[r2SCAN ΔSCF on r2SCAN+rVV10 geometries] silanol-terminated SiO2 (α-cristobalite, (101) face) with 4.9 single ≡Si–OH sites per nm², C atom (in a molecule with no bond to the surface; bonded to H, N and 2 C; one of 2 alike) of intact adsorbed SiH3(NiPr2), adsorption density 0.61 nm⁻² (remark: not checked against measurements): core-level C 1s binding-energy shift (relative to C bonded to H, N and 2 C in gaseous SiH3(NiPr2)) = 0.04 eV, initial-state part of the C 1s shift (relative to C bonded to H, N and 2 C in gaseous SiH3(NiPr2)) = 0.69 eV, final-state (screening) part of the C 1s shift (relative to C bonded to H, N and 2 C in gaseous SiH3(NiPr2)) = -0.65 eV